Formula; Case; Method; Remark; NQCC C_Q for ¹⁷O [MHz]
low-density amorphous structure of InGaZnO4 at 5.24 grams per cubic centimetre; "O atom (bonded to 2 In and 1 Ga; 3.94 Å from the defect) at an O vacancy (charge 0; the missing O was bonded to 1 In and 3 Zn; nearest metals Zn at 1.8 Å, In at 1.9 Å, Zn at 2.3 Å and Zn at 2.7 Å)"; HSE06 on r²SCAN geometries; "such values missed their lab check; a learned potential made the glass"; 3.28